| Crystal | Space group | Method | Remark | Result |
|---|---|---|---|---|
| Hf2CSb | No. 194 | r2SCAN | - | formation energy -0.83 eV/atom |
| Hg3CdTe4 | P-43m | HSE06 | without spin-orbit coupling | computed bandgap energy 0.27 eV |
| ZnMoTeO6 | P21212 | r²SCAN+D4 | - | net magnetic moment μ 0.00 μB/atom |
| Pd2AgGa | No. 123 | r2SCAN | - | ρ(300 K) 5.3 μΩ cm |